Relaxed structures from a DFT study of interstitial O at the coincidence interface of NiAl(110) with N-terminated wurtzite AlN(000-1)

They can include metastable forms and reference structures, such as a clean host or a free molecule. Learned potentials proposed many of the starting structures, and made any amorphous part.

A periodic cell (Al98N44Ni54O), relaxed in r2SCAN with the first 38 atoms held:
197
Lattice="0 8.0993 0 -11.4542 0 0 0.2327 -0.3445 24.4566" pbc="T T T"
N -10.831 3.317 20.547
N -6.683 7.758 20.545
N -9.78 0.406 20.621
N -1.451 1.138 20.65
N -4.585 1.871 20.622
N -7.696 2.583 20.568
N -2.509 4.079 20.589
N -5.62 4.825 20.615
N -8.712 5.543 20.612
N -0.382 6.274 20.596
N -3.549 7.023 20.559
Al -2.155 5.847 21.09
Al -3.206 0.655 21.216
Al -6.334 1.389 21.159
Al -9.443 2.183 21.192
Al -1.115 2.923 21.241
Al -10.458 5.036 21.162
Al -5.301 6.611 21.161
Al -0.059 -0.08 21.291
Al -4.247 3.633 21.283
Al -7.349 4.309 21.256
Al -8.4 7.311 21.261
Ni -6.362 7.704 23.45
Ni -9.267 3.592 23.529
Ni -3.523 7.71 23.565
Al -10.706 1.596 23.739
Al -7.821 1.606 23.709
Al -4.938 1.633 23.685
Al -2.098 1.623 23.724
Ni -6.432 3.643 23.675
Ni -0.684 3.629 23.657
Ni -3.584 3.658 23.727
Al -7.819 5.661 23.746
Ni -9.199 7.661 23.707
Ni -0.631 7.693 23.741
Al -10.674 5.668 23.791
Al -4.978 5.652 23.759
Al -2.094 5.662 23.805
Al -10.914 3.993 1.217
Al -8.078 3.993 1.219
Al -2.344 4.006 1.249
Al -8.026 8.049 1.226
Al -5.219 8.059 1.18
Al -2.367 8.056 1.229
Ni -9.478 1.951 1.261
Ni -6.626 1.995 1.266
Ni -3.794 1.997 1.288
Ni -0.917 1.969 1.282
Al -5.219 4.007 1.262
Ni -9.463 6.027 1.326
Ni -6.641 6.01 1.331
Ni -3.801 6.035 1.3
Ni -0.895 6.029 1.305
Al -10.908 8.046 1.268
Ni -3.79 -0.018 3.248
Ni -9.499 4.026 3.239
Ni -9.492 -0.026 3.3
Ni -6.624 -0.026 3.258
Ni -0.932 -0.02 3.268
Al -10.94 2.003 3.264
Al -8.062 1.999 3.271
Al -5.206 2.004 3.278
Al -2.361 2.006 3.267
Ni -6.639 4.03 3.298
Ni -3.779 4.034 3.307
Ni -0.921 4.026 3.253
Al -10.939 6.053 3.313
Al -8.069 6.058 3.329
Al -5.204 6.06 3.318
Al -2.347 6.056 3.311
Ni -9.524 2.019 5.239
Ni -0.969 2.036 5.249
Al -10.965 0.009 5.289
Al -8.058 0.011 5.308
Al -5.2 0.011 5.313
Al -2.365 0.007 5.305
Ni -6.614 2.048 5.262
Ni -3.769 2.048 5.288
Al -10.966 4.062 5.274
Al -8.09 4.07 5.283
Al -5.204 4.07 5.325
Al -2.344 4.069 5.341
Ni -6.626 6.078 5.344
Ni -3.773 6.082 5.345
Ni -9.537 6.096 5.355
Ni -0.928 6.097 5.363
Al -11.036 2.081 7.212
Al -8.085 2.092 7.211
Ni -9.537 4.081 7.234
Ni -9.568 0.04 7.297
Ni -0.93 0.023 7.324
Al -5.182 2.076 7.301
Ni -6.67 4.147 7.321
Al -8.09 6.138 7.335
Ni -3.751 0.039 7.358
Ni -6.613 0.072 7.353
Al -2.368 2.056 7.367
Ni -3.797 4.099 7.381
Ni -0.935 4.096 7.381
Al -10.933 6.065 7.42
Al -5.22 6.127 7.388
Al -2.352 6.104 7.399
Ni -9.637 2.121 9.036
Ni -6.657 2.268 9.149
Al -8.102 0.25 9.219
Al -5.211 0.023 9.33
Ni -0.88 2.048 9.34
Al -8.294 4.136 9.343
Al -2.256 0.016 9.396
Al -10.905 0.09 9.365
Ni -3.846 2.043 9.442
Al -2.389 4.045 9.369
Ni -10.857 4.083 9.367
Al -5.294 4.152 9.382
Ni -0.859 6.057 9.446
Ni -6.79 6.157 9.448
Ni -9.44 6.277 9.431
Ni -3.767 6.1 9.48
O -7.868 0.667 11.06
Ni -3.733 0.034 11.215
Al -8.936 2.211 11.233
Ni -0.952 3.775 11.16
Ni -3.955 3.949 11.298
Ni -6.924 3.977 11.253
Al -10.729 5.543 11.273
Al -8.136 6.938 11.343
Ni -0.659 7.837 11.316
Al -6.146 1.598 11.35
Al -2.275 5.933 11.405
Al -5.27 6.159 11.352
Al -2.37 1.948 11.502
N -3.149 0.747 13.109
N -9.393 2.136 13.057
N -1.171 2.864 13.053
N -10.483 5.123 13.125
N -0.059 -0.059 13.183
N -6.248 1.391 13.214
N -4.204 3.633 13.238
N -7.324 4.336 13.196
N -5.277 6.549 13.216
N -8.359 7.209 13.178
N -2.157 5.871 13.29
Al -10.829 3.318 13.599
Al -9.762 0.365 13.656
Al -7.651 2.604 13.738
Al -3.53 7.075 13.747
Al -1.381 1.102 13.777
Al -4.529 1.894 13.774
Al -2.486 4.093 13.754
Al -5.597 4.773 13.77
Al -8.713 5.47 13.759
Al -0.397 6.313 13.779
Al -6.631 7.735 13.775
N -10.813 3.311 15.547
N -9.758 0.373 15.579
N -1.433 1.119 15.649
N -7.682 2.573 15.634
N -8.728 5.507 15.646
N -4.547 1.851 15.663
N -2.464 4.062 15.658
N -5.597 4.79 15.669
N -0.382 6.268 15.667
N -3.525 7.036 15.653
N -6.649 7.737 15.656
Al -0.04 -0.067 16.218
Al -3.176 0.681 16.25
Al -6.301 1.399 16.22
Al -9.436 2.126 16.177
Al -1.091 2.879 16.212
Al -4.215 3.614 16.231
Al -7.343 4.335 16.224
Al -10.471 5.059 16.205
Al -2.14 5.829 16.214
Al -5.267 6.551 16.223
Al -8.405 7.281 16.203
N -0.065 -0.034 18.12
N -3.185 0.709 18.14
N -6.312 1.432 18.112
N -9.446 2.158 18.081
N -1.109 2.899 18.106
N -4.237 3.641 18.125
N -7.356 4.371 18.119
N -10.473 5.098 18.107
N -2.148 5.853 18.122
N -5.281 6.583 18.114
N -8.418 7.318 18.101
Al -9.779 0.411 18.713
Al -1.438 1.152 18.733
Al -4.573 1.891 18.713
Al -7.701 2.613 18.671
Al -10.821 3.341 18.67
Al -2.493 4.086 18.691
Al -5.614 4.825 18.71
Al -8.726 5.561 18.702
Al -0.389 6.301 18.684
Al -3.537 7.044 18.67
Al -6.671 7.77 18.66

A periodic cell (Al98N44Ni54O), relaxed in r2SCAN with the first 38 atoms held:
197
Lattice="0 8.0993 0 -11.4542 0 0 0.2327 -0.3445 24.4566" pbc="T T T"
N -10.831 3.317 20.547
N -6.683 7.758 20.545
N -9.78 0.406 20.621
N -1.451 1.138 20.65
N -4.585 1.871 20.622
N -7.696 2.583 20.568
N -2.509 4.079 20.589
N -5.62 4.825 20.615
N -8.712 5.543 20.612
N -0.382 6.274 20.596
N -3.549 7.023 20.559
Al -2.155 5.847 21.09
Al -3.206 0.655 21.216
Al -6.334 1.389 21.159
Al -9.443 2.183 21.192
Al -1.115 2.923 21.241
Al -10.458 5.036 21.162
Al -5.301 6.611 21.161
Al -0.059 -0.08 21.291
Al -4.247 3.633 21.283
Al -7.349 4.309 21.256
Al -8.4 7.311 21.261
Ni -6.362 7.704 23.45
Ni -9.267 3.592 23.529
Ni -3.523 7.71 23.565
Al -10.706 1.596 23.739
Al -7.821 1.606 23.709
Al -4.938 1.633 23.685
Al -2.098 1.623 23.724
Ni -6.432 3.643 23.675
Ni -0.684 3.629 23.657
Ni -3.584 3.658 23.727
Al -7.819 5.661 23.746
Ni -9.199 7.661 23.707
Ni -0.631 7.693 23.741
Al -10.674 5.668 23.791
Al -4.978 5.652 23.759
Al -2.094 5.662 23.805
Al -10.921 3.99 1.219
Al -8.084 3.99 1.219
Al -8.033 8.047 1.227
Al -5.227 8.057 1.18
Al -2.376 8.054 1.228
Ni -9.484 1.948 1.264
Ni -6.633 1.994 1.269
Ni -3.803 1.994 1.292
Ni -0.924 1.966 1.286
Al -5.226 4.005 1.262
Al -2.351 4.003 1.25
Ni -9.469 6.024 1.325
Ni -6.648 6.009 1.331
Ni -3.808 6.032 1.298
Ni -0.902 6.027 1.304
Al -10.915 8.044 1.269
Ni -9.51 4.021 3.24
Ni -9.503 -0.032 3.301
Ni -6.635 -0.028 3.26
Ni -3.807 -0.022 3.251
Ni -0.95 -0.025 3.267
Al -10.952 1.999 3.269
Al -8.074 1.996 3.276
Al -5.222 2 3.283
Al -2.379 2.002 3.272
Ni -6.652 4.027 3.3
Ni -3.796 4.027 3.308
Ni -0.937 4.02 3.256
Al -10.953 6.048 3.31
Al -8.079 6.054 3.328
Al -5.218 6.055 3.317
Al -2.365 6.051 3.307
Ni -9.539 2.018 5.248
Al -10.985 0.004 5.283
Al -8.073 0.005 5.31
Al -5.22 0.004 5.323
Al -2.397 0.002 5.307
Ni -6.631 2.039 5.274
Ni -3.798 2.043 5.302
Ni -0.993 2.03 5.25
Al -10.985 4.059 5.273
Al -8.105 4.062 5.286
Al -5.225 4.06 5.334
Al -2.368 4.062 5.34
Ni -9.551 6.093 5.345
Ni -6.637 6.067 5.343
Ni -3.799 6.076 5.341
Ni -0.96 6.093 5.348
Al -11.063 2.076 7.208
Al -8.106 2.079 7.222
Ni -9.559 4.09 7.235
Ni -9.593 0.031 7.296
Ni -0.967 0.018 7.3
Al -5.226 2.067 7.335
Ni -6.693 4.126 7.337
Al -8.11 6.125 7.325
Ni -6.629 0.048 7.363
Ni -3.791 0.039 7.387
Al -2.395 2.045 7.37
Ni -3.819 4.085 7.387
Ni -0.968 4.087 7.378
Al -10.974 6.059 7.386
Al -5.237 6.115 7.399
Al -2.382 6.096 7.397
Ni -9.672 2.112 9.022
Al -8.143 0.202 9.205
Ni -6.731 2.236 9.222
Al -10.95 0.061 9.324
Ni -0.901 2.022 9.346
Al -8.328 4.114 9.342
Al -5.274 0.014 9.382
Al -2.271 -0.004 9.391
Ni -10.904 4.048 9.36
Al -2.41 4.024 9.377
Al -5.313 4.132 9.377
Ni -0.869 6.038 9.437
Ni -6.822 6.141 9.441
Ni -9.5 6.207 9.376
Ni -3.876 2.009 9.464
Ni -3.774 6.091 9.496
O -8.168 0.556 10.99
Ni -3.711 -0.01 11.227
Al -8.877 2.181 11.233
Ni -0.971 3.745 11.17
Ni -6.936 4.086 11.246
Ni -3.985 3.872 11.31
Al -10.739 5.5 11.27
Al -5.285 6.121 11.348
Al -8.184 6.899 11.339
Ni -0.654 7.826 11.308
Al -5.71 1.96 11.352
Al -2.26 5.917 11.408
Al -2.381 1.92 11.508
N -3.119 0.745 13.118
N -6.19 1.424 13.139
N -9.356 2.146 13.057
N -1.145 2.865 13.065
N -10.46 5.122 13.124
N -0.033 -0.058 13.171
N -7.3 4.346 13.207
N -5.248 6.554 13.201
N -8.334 7.204 13.183
N -4.182 3.633 13.274
N -2.134 5.867 13.291
Al -9.732 0.369 13.642
Al -10.798 3.318 13.599
Al -7.611 2.605 13.721
Al -3.504 7.071 13.748
Al -6.6 7.766 13.719
Al -1.349 1.103 13.779
Al -4.491 1.89 13.817
Al -2.457 4.092 13.762
Al -5.578 4.784 13.78
Al -8.69 5.473 13.767
Al -0.372 6.316 13.776
N -10.793 3.313 15.548
N -9.741 0.376 15.571
N -7.656 2.573 15.623
N -6.627 7.752 15.622
N -1.412 1.119 15.651
N -4.527 1.851 15.686
N -2.445 4.064 15.665
N -5.58 4.799 15.675
N -8.711 5.509 15.652
N -0.364 6.271 15.665
N -3.507 7.038 15.652
Al -0.018 -0.066 16.217
Al -6.286 1.4 16.224
Al -9.414 2.128 16.169
Al -1.071 2.88 16.213
Al -4.198 3.622 16.237
Al -7.327 4.336 16.222
Al -10.454 5.061 16.206
Al -2.122 5.831 16.215
Al -5.256 6.563 16.215
Al -8.382 7.288 16.186
Al -3.153 0.678 16.258
N -0.053 -0.033 18.12
N -3.173 0.709 18.144
N -6.303 1.432 18.114
N -9.434 2.159 18.077
N -1.099 2.899 18.108
N -4.228 3.644 18.129
N -7.346 4.371 18.118
N -10.464 5.1 18.109
N -2.139 5.856 18.123
N -5.274 6.588 18.109
N -8.405 7.32 18.091
Al -9.767 0.412 18.71
Al -1.427 1.152 18.735
Al -4.564 1.892 18.713
Al -7.693 2.614 18.672
Al -10.81 3.342 18.669
Al -2.483 4.087 18.691
Al -5.606 4.829 18.708
Al -8.717 5.563 18.699
Al -0.38 6.303 18.685
Al -3.53 7.045 18.67
Al -6.663 7.772 18.661

A periodic cell (Al98N44Ni54O), relaxed in r2SCAN with the first 38 atoms held:
197
Lattice="0 8.0993 0 -11.4542 0 0 0.2327 -0.3445 24.4566" pbc="T T T"
N -10.831 3.317 20.547
N -6.683 7.758 20.545
N -9.78 0.406 20.621
N -1.451 1.138 20.65
N -4.585 1.871 20.622
N -7.696 2.583 20.568
N -2.509 4.079 20.589
N -5.62 4.825 20.615
N -8.712 5.543 20.612
N -0.382 6.274 20.596
N -3.549 7.023 20.559
Al -2.155 5.847 21.09
Al -3.206 0.655 21.216
Al -6.334 1.389 21.159
Al -9.443 2.183 21.192
Al -1.115 2.923 21.241
Al -10.458 5.036 21.162
Al -5.301 6.611 21.161
Al -0.059 -0.08 21.291
Al -4.247 3.633 21.283
Al -7.349 4.309 21.256
Al -8.4 7.311 21.261
Ni -6.362 7.704 23.45
Ni -9.267 3.592 23.529
Ni -3.523 7.71 23.565
Al -10.706 1.596 23.739
Al -7.821 1.606 23.709
Al -4.938 1.633 23.685
Al -2.098 1.623 23.724
Ni -6.432 3.643 23.675
Ni -0.684 3.629 23.657
Ni -3.584 3.658 23.727
Al -7.819 5.661 23.746
Ni -9.199 7.661 23.707
Ni -0.631 7.693 23.741
Al -10.674 5.668 23.791
Al -4.978 5.652 23.759
Al -2.094 5.662 23.805
Al -10.921 3.964 1.221
Al -8.085 3.964 1.222
Al -8.03 8.02 1.221
Al -5.222 8.033 1.178
Al -2.374 8.028 1.23
Ni -9.484 1.919 1.264
Ni -0.925 1.94 1.29
Ni -6.631 1.968 1.262
Ni -3.796 1.97 1.288
Al -5.223 3.977 1.263
Al -2.348 3.977 1.252
Ni -9.468 5.996 1.323
Ni -6.643 5.981 1.334
Ni -3.808 6.003 1.3
Ni -0.901 6.001 1.299
Al -10.917 8.017 1.264
Ni -6.63 8.01 3.245
Ni -3.805 8.009 3.247
Al -10.953 1.935 3.265
Al -8.077 1.933 3.268
Al -5.213 1.935 3.277
Al -2.372 1.935 3.28
Ni -9.512 3.96 3.252
Ni -6.649 3.966 3.302
Ni -3.791 3.961 3.308
Ni -0.934 3.953 3.264
Al -10.952 5.979 3.304
Al -8.077 5.984 3.327
Al -5.215 5.987 3.327
Al -2.363 5.984 3.306
Ni -9.504 8.008 3.281
Ni -0.944 8.008 3.269
Ni -9.552 1.908 5.24
Ni -6.636 1.93 5.24
Ni -3.794 1.947 5.304
Ni -0.963 1.918 5.272
Al -10.971 3.949 5.291
Al -8.116 3.951 5.299
Al -5.228 3.952 5.337
Al -2.355 3.954 5.335
Ni -9.558 5.985 5.333
Ni -0.948 5.987 5.337
Al -10.979 7.997 5.285
Al -8.075 7.989 5.283
Al -5.216 7.995 5.318
Al -2.39 7.997 5.302
Ni -6.647 5.947 5.354
Ni -3.783 5.96 5.356
Al -8.105 1.913 7.184
Al -11.028 1.927 7.279
Al -5.254 1.932 7.298
Al -2.375 1.907 7.333
Ni -9.56 3.923 7.312
Ni -6.725 3.967 7.347
Al -8.138 5.967 7.321
Ni -9.565 7.973 7.273
Ni -6.666 7.955 7.336
Ni -0.96 7.982 7.311
Ni -3.8 3.949 7.391
Ni -0.929 3.933 7.362
Al -10.97 5.917 7.388
Al -2.352 5.944 7.399
Al -5.226 5.954 7.38
Ni -3.768 7.991 7.386
Ni -9.564 1.869 9.071
Ni -6.796 2.034 9.176
Al -10.923 -0.127 9.303
Al -5.243 -0.071 9.272
Al -8.129 0.032 9.267
Ni -3.843 1.952 9.301
Ni -6.776 5.983 9.335
Ni -0.969 1.785 9.377
Ni -10.948 3.822 9.406
Al -8.325 3.942 9.439
Al -2.325 3.866 9.375
Al -5.351 3.951 9.408
Ni -9.513 6.049 9.412
Al -2.337 7.874 9.395
Ni -3.795 5.847 9.454
Ni -0.828 5.923 9.488
O -5.383 -0.001 11.057
Ni -8.263 2.194 11.115
Al -10.626 2.002 11.213
Ni -0.681 -0.043 11.284
Ni -1.103 3.355 11.343
Ni -3.962 3.638 11.301
Ni -6.905 4.415 11.317
Al -10.782 5.213 11.28
Al -8.148 6.486 11.309
Al -2.745 1.512 11.42
Al -5.851 1.717 11.361
Al -2.263 5.696 11.37
Al -5.224 6.314 11.37
N -9.464 2.16 12.923
N -8.313 7.262 13.04
N -10.454 5.178 13.144
N -0.05 -0.007 13.16
N -3.114 0.787 13.164
N -6.226 1.468 13.212
N -7.319 4.405 13.241
N -2.144 5.911 13.23
N -5.201 6.562 13.238
N -1.082 2.975 13.289
N -4.184 3.678 13.28
Al -9.729 0.382 13.604
Al -7.668 2.638 13.644
Al -10.788 3.407 13.713
Al -6.583 7.785 13.697
Al -1.366 1.196 13.789
Al -4.497 1.942 13.814
Al -2.467 4.135 13.791
Al -5.568 4.815 13.795
Al -8.695 5.551 13.781
Al -0.39 6.363 13.753
Al -3.488 7.124 13.76
N -9.733 0.402 15.541
N -7.687 2.606 15.581
N -10.761 3.355 15.616
N -8.716 5.566 15.649
N -6.634 7.769 15.607
N -1.404 1.148 15.673
N -4.529 1.881 15.691
N -2.457 4.11 15.695
N -5.586 4.819 15.688
N -0.371 6.302 15.65
N -3.496 7.067 15.662
Al -0.019 -0.036 16.21
Al -6.298 1.431 16.186
Al -9.406 2.146 16.186
Al -1.073 2.915 16.213
Al -4.205 3.648 16.249
Al -7.338 4.359 16.205
Al -10.452 5.112 16.227
Al -2.123 5.866 16.236
Al -5.254 6.588 16.207
Al -8.376 7.327 16.198
Al -3.15 0.711 16.259
N -0.047 -0.018 18.117
N -3.175 0.727 18.149
N -6.31 1.45 18.094
N -9.43 2.167 18.086
N -1.099 2.919 18.112
N -4.232 3.661 18.14
N -7.354 4.385 18.109
N -10.463 5.125 18.12
N -2.136 5.877 18.137
N -5.276 6.607 18.107
N -8.404 7.339 18.096
Al -9.767 0.424 18.716
Al -1.427 1.169 18.73
Al -4.57 1.906 18.707
Al -7.691 2.627 18.671
Al -10.81 3.357 18.665
Al -2.484 4.102 18.691
Al -5.612 4.845 18.703
Al -8.714 5.579 18.701
Al -0.38 6.322 18.693
Al -3.532 7.062 18.67
Al -6.66 7.791 18.656

A periodic cell (Al98N44Ni54), relaxed in r2SCAN with the first 38 atoms held:
196
Lattice="0 8.0993 0 -11.4542 0 0 0.2327 -0.3445 24.4566" pbc="T T T"
N -10.831 3.317 20.547
N -6.683 7.758 20.545
N -9.78 0.406 20.621
N -1.451 1.138 20.65
N -4.585 1.871 20.622
N -7.696 2.583 20.568
N -2.509 4.079 20.589
N -5.62 4.825 20.615
N -8.712 5.543 20.612
N -0.382 6.274 20.596
N -3.549 7.023 20.559
Al -2.155 5.847 21.09
Al -3.206 0.655 21.216
Al -6.334 1.389 21.159
Al -9.443 2.183 21.192
Al -1.115 2.923 21.241
Al -10.458 5.036 21.162
Al -5.301 6.611 21.161
Al -0.059 -0.08 21.291
Al -4.247 3.633 21.283
Al -7.349 4.309 21.256
Al -8.4 7.311 21.261
Ni -6.362 7.704 23.45
Ni -9.267 3.592 23.529
Ni -3.523 7.71 23.565
Al -10.706 1.596 23.739
Al -7.821 1.606 23.709
Al -4.938 1.633 23.685
Al -2.098 1.623 23.724
Ni -6.432 3.643 23.675
Ni -0.684 3.629 23.657
Ni -3.584 3.658 23.727
Al -7.819 5.661 23.746
Ni -9.199 7.661 23.707
Ni -0.631 7.693 23.741
Al -10.674 5.668 23.791
Al -4.978 5.652 23.759
Al -2.094 5.662 23.805
Al -10.923 3.961 1.226
Al -8.088 3.961 1.227
Al -8.035 8.017 1.226
Al -5.224 8.03 1.181
Al -2.374 8.025 1.234
Ni -9.488 1.916 1.267
Ni -0.925 1.936 1.295
Ni -6.634 1.964 1.266
Ni -3.796 1.967 1.295
Al -5.225 3.974 1.267
Al -2.348 3.974 1.257
Ni -9.471 5.992 1.326
Ni -6.646 5.979 1.337
Ni -3.808 6.001 1.302
Ni -0.901 5.999 1.302
Al -10.919 8.014 1.269
Al -10.958 1.927 3.278
Al -8.085 1.926 3.274
Al -5.214 1.927 3.279
Al -2.37 1.926 3.289
Ni -0.934 3.945 3.275
Ni -9.52 3.951 3.26
Ni -6.655 3.957 3.31
Ni -3.79 3.952 3.318
Al -10.954 5.97 3.316
Al -8.084 5.975 3.332
Al -5.218 5.978 3.326
Al -2.362 5.975 3.31
Ni -9.511 7.999 3.294
Ni -6.636 8.005 3.254
Ni -3.804 8.001 3.256
Ni -0.945 7.999 3.278
Ni -6.638 1.906 5.239
Ni -9.556 1.896 5.258
Ni -3.795 1.924 5.31
Ni -0.973 1.904 5.294
Al -10.979 3.936 5.309
Al -8.117 3.935 5.307
Al -5.23 3.934 5.341
Ni -3.787 5.943 5.344
Al -10.985 7.983 5.302
Al -8.08 7.973 5.293
Al -5.219 7.976 5.321
Al -2.394 7.981 5.319
Al -2.363 3.937 5.351
Ni -6.651 5.933 5.351
Ni -9.559 5.968 5.354
Ni -0.954 5.972 5.351
Al -8.095 1.895 7.198
Al -11.039 1.916 7.292
Al -5.252 1.897 7.305
Ni -9.547 3.906 7.32
Ni -6.709 3.935 7.349
Al -8.12 5.948 7.348
Ni -6.662 7.938 7.329
Ni -9.561 7.955 7.286
Ni -0.968 7.97 7.332
Al -2.412 1.884 7.377
Ni -3.828 3.923 7.406
Ni -0.962 3.91 7.385
Al -10.973 5.894 7.404
Al -5.235 5.949 7.383
Al -2.366 5.931 7.407
Ni -3.793 7.965 7.394
Ni -9.562 1.857 9.069
Ni -6.754 1.959 9.204
Al -8.125 0.024 9.29
Al -10.92 7.962 9.316
Al -5.267 -0.107 9.362
Ni -0.982 1.778 9.389
Ni -3.98 1.893 9.435
Ni -10.951 3.816 9.402
Al -2.369 3.843 9.389
Al -8.305 3.914 9.435
Al -5.37 3.983 9.385
Ni -9.508 6.031 9.423
Ni -6.761 6.069 9.419
Al -2.359 7.883 9.416
Ni -3.782 5.894 9.473
Ni -0.838 5.921 9.492
Ni -8.275 2.131 11.116
Al -10.632 2.014 11.204
Ni -0.685 -0.031 11.29
Al -5.809 2.048 11.336
Ni -1.107 3.37 11.344
Ni -3.96 3.763 11.306
Ni -6.931 4.336 11.322
Al -10.772 5.209 11.281
Al -5.212 6.025 11.334
Al -8.131 6.498 11.323
Al -2.74 1.537 11.425
Al -2.236 5.691 11.378
N -9.46 2.16 12.923
N -8.315 7.267 13.047
N -6.184 1.455 13.113
N -10.452 5.182 13.148
N -5.2 6.597 13.134
N -0.047 -0.003 13.164
N -3.106 0.802 13.158
N -2.141 5.921 13.235
N -1.078 2.981 13.294
N -4.185 3.69 13.299
N -7.319 4.418 13.257
Al -9.73 0.387 13.604
Al -7.66 2.638 13.609
Al -10.783 3.41 13.713
Al -3.488 7.137 13.729
Al -6.579 7.795 13.653
Al -1.358 1.202 13.79
Al -4.485 1.943 13.808
Al -2.46 4.143 13.792
Al -5.57 4.838 13.79
Al -8.699 5.558 13.787
Al -0.386 6.369 13.755
N -9.729 0.405 15.541
N -7.671 2.601 15.555
N -10.754 3.358 15.616
N -3.504 7.074 15.638
N -6.624 7.778 15.573
N -1.402 1.152 15.672
N -4.531 1.888 15.681
N -2.454 4.116 15.695
N -5.582 4.842 15.677
N -8.714 5.569 15.652
N -0.369 6.307 15.652
Al -0.015 -0.031 16.211
Al -6.294 1.432 16.184
Al -9.396 2.149 16.177
Al -1.069 2.919 16.212
Al -4.204 3.657 16.24
Al -7.333 4.361 16.191
Al -10.451 5.115 16.228
Al -2.125 5.875 16.228
Al -5.252 6.603 16.208
Al -8.368 7.333 16.188
Al -3.15 0.715 16.251
N -0.045 -0.015 18.117
N -3.175 0.73 18.142
N -6.308 1.451 18.089
N -9.425 2.17 18.08
N -1.097 2.923 18.111
N -4.232 3.664 18.132
N -7.35 4.384 18.099
N -10.462 5.128 18.121
N -2.138 5.883 18.132
N -5.276 6.612 18.104
N -8.398 7.342 18.088
Al -9.763 0.427 18.714
Al -1.426 1.172 18.729
Al -4.568 1.91 18.706
Al -7.689 2.629 18.671
Al -10.807 3.358 18.665
Al -2.484 4.106 18.688
Al -5.611 4.847 18.701
Al -8.711 5.581 18.698
Al -0.38 6.325 18.692
Al -3.531 7.067 18.672
Al -6.659 7.794 18.66
